First-principles data

DFT-PBEsol gives the polar Pca2₁ phase of Hf0.5Zr0.5O2 with 12.5 cat.% Ga and 12.5 cat.% Ta (no applied stress, one quasirandom Hf12Zr12Ga4Ta4O64 supercell, single-domain homogeneous reversal by way of the T phase (P4_2/nmc)) (remark: the same calculation in r2SCAN+rVV10 missed its lab check; the tetragonal structure is distorted; real films switch at far lower fields) an intrinsic coercive field from the path's steepest slope (forward) of 6.2 MV/cm and an intrinsic coercive field from the path's steepest slope (backward) of 29.2 MV/cm.

DFT (LDA) predicts that wz-GaN with a cation-site Gd concentration of 8.33% (stress-free, single Ga44Gd4N48 special quasirandom structure, collective polarization reversal through the hexagonal-BN-like intermediate) (remark: the same calculation in r2SCAN+rVV10 missed its lab check; real films switch at far lower fields) has an intrinsic coercive field from the path's steepest slope (forward) of 36.5 MV/cm and an intrinsic coercive field from the path's steepest slope (backward) of 36.4 MV/cm.

DFT (LDA) predicts that polar orthorhombic (Pca21) ZrO2 with Y on 6.25% of the cation sites and F on 3.12% of the anion sites (stress-free, one quasi-random Zr30Y2O62F2 cell, uniform polarization reversal with oxygen crossing the cation planes, through Pbcm) (remark: the same calculation in r2SCAN+rVV10 missed its lab check; real films switch at far lower fields) has an intrinsic coercive field from the path's steepest slope (forward) of 14.4 MV/cm and an intrinsic coercive field from the path's steepest slope (backward) of 14.4 MV/cm.

DFT-PBEsol gives polar orthorhombic (Pca21) HfO2 ((111) film at +2% biaxial strain, uniform polarization reversal with oxygen crossing the cation planes, through Pbcm) (remark: the same calculation in r2SCAN+rVV10 missed its lab check; real films switch at far lower fields) an intrinsic coercive field from the path's steepest slope (forward) of 18.3 MV/cm and an intrinsic coercive field from the path's steepest slope (backward) of 18.3 MV/cm.

r²SCAN+rVV10 predicts that polar orthorhombic (Pca21) ZrO2 with Nb on 12.5% of the cation sites and N on 6.25% of the anion sites (stress-free, one quasi-random Zr28Nb4O60N4 cell, uniform polarization reversal with the polar and spacer layers swapping roles) (remark: this method missed its lab check; real films switch at far lower fields) has an intrinsic coercive field from the path's steepest slope (forward) of 10.1 MV/cm and an intrinsic coercive field from the path's steepest slope (backward) of 7.9 MV/cm.

DFT-PBEsol predicts that Lu-doped polar orthorhombic HfO2 (Pca2₁) with Lu on 12.5% of cation sites and charge-compensating vacancies on 3.12% of O sites (no applied stress, one quasirandom Hf28Lu4O62 supercell, single-domain homogeneous reversal by way of the T phase (P4_2/nmc)) (remark: the same calculation in r2SCAN+rVV10 missed its lab check; the tetragonal structure is distorted; real films switch at far lower fields) has an intrinsic coercive field from the path's steepest slope (forward) of 13.2 MV/cm and an intrinsic coercive field from the path's steepest slope (backward) of 7.5 MV/cm.

DFT (LDA) predicts that Pca2_1 Hf0.5Zr0.5O2:(Y,Ti) with 6.25% Y and 3.12% Ti on the cation sublattice and 1.56% charge-compensating V_O on the O sublattice (fully relaxed, one Zr15Hf14Y2TiO63 SQS, uniform shift-across (SA) switching path through Pbcm, O passing through the cation planes) (remark: the same calculation in r2SCAN+rVV10 missed its lab check; real films switch at far lower fields) has an intrinsic coercive field from the path's steepest slope (forward) of 16.5 MV/cm and an intrinsic coercive field from the path's steepest slope (backward) of 18.1 MV/cm.

DFT (r2SCAN) gives wz-AlN with a cation-site Lu concentration of 16.7% ((0001) film, +3% biaxial strain, Al40Lu8N48 SQS cell, homogeneous polarization switching via the h-BN-like structure) (remark: the same calculation in r2SCAN+rVV10 missed its lab check; real films switch at far lower fields) an intrinsic coercive field from the path's steepest slope (forward) of 21.4 MV/cm and an intrinsic coercive field from the path's steepest slope (backward) of 21.4 MV/cm.

DFT-PBEsol gives wurtzite GaN with Mg on 25% of the cation sites and Si on 25% of the cation sites (stress-free, one quasi-random Ga24Mg12Si12N48 cell, uniform polarization reversal through the layered hexagonal structure) (remark: the same calculation in r2SCAN+rVV10 missed its lab check; real films switch at far lower fields) an intrinsic coercive field from the path's steepest slope (forward) of 39.9 MV/cm and an intrinsic coercive field from the path's steepest slope (backward) of 39.5 MV/cm.

r²SCAN+rVV10 predicts that polar o-ZrO2 with 6.25% of the cations replaced by Ge ((111) epitaxial film, biaxial strain of +2%, alloy modelled by one Zr30Ge2O64 SQS, spatially uniform switching via a tetragonal structure) (remark: this method missed its lab check; the polar phase is strongly distorted; the path passes a structure below both polar states; the tetragonal structure is distorted; real films switch at far lower fields) has an intrinsic coercive field from the path's steepest slope (forward) of 9.0 MV/cm and an intrinsic coercive field from the path's steepest slope (backward) of 6.4 MV/cm.

r²SCAN+rVV10 predicts that Ca-doped polar orthorhombic Hf0.5Zr0.5O2 (Pca2₁) with Ca on 3.12% of cation sites and charge-compensating vacancies on 1.56% of O sites ((111) epitaxial film, biaxial strain of 0%, alloy modelled by one Zr16Hf15CaO63 SQS, spatially uniform switching via a tetragonal structure) (remark: this method missed its lab check; real films switch at far lower fields) has an intrinsic coercive field from the path's steepest slope (forward) of 10.3 MV/cm and an intrinsic coercive field from the path's steepest slope (backward) of 9.2 MV/cm.

DFT (r2SCAN) predicts that Pca2_1 HfO2:(Gd,Ti) with 12.5% Gd and 6.25% Ti on the cation sublattice and 3.12% charge-compensating V_O on the O sublattice (fully relaxed, one Hf26Gd4Ti2O62 SQS, uniform shift-across (SA) switching path through Pbcm, O passing through the cation planes) (remark: the same calculation in r2SCAN+rVV10 missed its lab check; the polar phase is strongly distorted; real films switch at far lower fields) has an intrinsic coercive field from the path's steepest slope (forward) of 16.7 MV/cm and an intrinsic coercive field from the path's steepest slope (backward) of 26.4 MV/cm.

r²SCAN+rVV10 predicts that wurtzite AlN alloyed with Mg and V at 16.7% and 8.33% of the cation sites, respectively (stress-free, single Al36Mg8V4N48 special quasirandom structure, collective polarization reversal through the hexagonal-BN-like intermediate) (remark: this method missed its lab check; real films switch at far lower fields) has an intrinsic coercive field from the path's steepest slope (forward) of 22.9 MV/cm and an intrinsic coercive field from the path's steepest slope (backward) of 21.9 MV/cm.

DFT (r2SCAN) predicts that wurtzite AlN alloyed with Mg and Hf at 8.33% and 8.33% of the cation sites, respectively (stress-free, single Al40Mg4Hf4N48 special quasirandom structure, collective polarization reversal through the hexagonal-BN-like intermediate) (remark: the same calculation in r2SCAN+rVV10 missed its lab check; real films switch at far lower fields) has an intrinsic coercive field from the path's steepest slope (forward) of 22.5 MV/cm and an intrinsic coercive field from the path's steepest slope (backward) of 21.3 MV/cm.

DFT-PBEsol predicts that wurtzite AlN:Sc with 16.7% cation substitution and Sc columns running along the c axis (unstressed, Al40Sc8N48 simulation cell, collective (uniform) polarization switching through a layered hexagonal intermediate structure) (remark: the same calculation in r2SCAN+rVV10 missed its lab check; real films switch at far lower fields) has an intrinsic coercive field from the path's steepest slope (forward) of 19.4 MV/cm and an intrinsic coercive field from the path's steepest slope (backward) of 19.4 MV/cm.

DFT (r2SCAN) gives wz-AlN with a cation-site Sc concentration of 50% ((0001) film, +1% biaxial strain, Al24Sc24N48 SQS cell, homogeneous polarization switching via the h-BN-like structure) (remark: the same calculation in r2SCAN+rVV10 missed its lab check; real films switch at far lower fields) an intrinsic coercive field from the path's steepest slope (forward) of 8.6 MV/cm and an intrinsic coercive field from the path's steepest slope (backward) of 8.2 MV/cm.